crystal & space group & system & method & remark & result \\
\hline
FePt$_2$Zn & No. 123 & +2.4% (001) biaxial strain, out-of-plane dimension fixed & PBEsol & - & density of electronic states g(E) within roughly 0.2 eV on either side of the Fermi level 0.488 states/eV per atom; Fermi-surface average of v$_F$ 5.309 10⁵ m/s; spin polarization near the Fermi level -44.55 %; maximum local spin moment 3.038 Bohr magnetons; orbital contribution to the magnetic moment of the most magnetic element 0.067 Bohr magnetons; elastic strain energy 21.78 meV per atom \\
Sc3GaSb4Se4Te8 & Pm & - & rev-vdW-DF2 & - & formation energy per atom -0.60 eV/atom \\
hexagonal zirconium ruthenium phosphide & - & (11-20) in-plane biaxial strain of +1% & r2SCAN & - & strain perpendicular to the (11-20) plane -0.852 % \\
Co3N & P6322 & -1.5% biaxial strain in the (11-20) plane & HSE06 & - & calculated VBM–CBM gap 0.00 eV \\
Li$_2$HgBr$_4$ & No. 42 & - & HSE06 & - & length of lattice vector a 8.489 angstrom; cell length b 8.490 angstrom; c-axis lattice parameter 11.78 angstrom; density 4.178 g/cm³; average nearest-neighbor distance 2.559 angstrom \\
krypton & No. 194 & 8 GPa & r2SCAN+rVV10 & - & hole conductivity effective mass (directional harmonic mean) 1.056 m0 \\
Sc$_2$TiCu & No. 123 & uniaxially strained by -1.5% along [001], zero transverse strain & LDA & - & calculated VBM–CBM gap 0.00 eV \\
C$_6$H$_3$Cl$_2$NO$_2$ & No. 11 & 4 GPa & PET-OMat-S+D3(BJ) (machine-learned potential) & without LO-TO splitting & highest phonon wavenumber at q = 0 (without LO–TO splitting) 3202 cm^-1 \\
Hf2VSe3Te3 & P3m1 & - & r2SCAN+rVV10 & - & density 7.154 g/cm³; average nearest-neighbor distance 2.710 angstrom; length of lattice vector a 3.768 angstrom; c-axis lattice parameter 19.40 angstrom; mean distance d$_{avg}$ of the 6 nearest atoms from the V site 2.658 angstrom \\
Hf4SiC3 & P63/mmc & - & PET-OMAD-S (machine-learned potential) & without LO-TO splitting & highest phonon wavenumber at q = 0 (without LO–TO splitting) 632 cm^-1 \\
RbYbSe2 & P63/mmc & on the lattice of KYbSe2 & ωB97X & 4f levels left out & calculated VBM–CBM gap 7.29 eV \\
C$_{14}$H$_4$Te$_{12}$ & No. 2 & - & r2SCAN+D3(BJ) & - & average volume per atom 20.9 Å^3/atom \\